Calculated properties

r2SCAN meta-GGA predicts that Sr2Pd2In [No. 15] has a mean Bader effective charge QB of Sr of 1.32 e, a mean Bader effective charge QB of Pd of -1.13 e and a mean Bader effective charge QB of In of -0.37 e.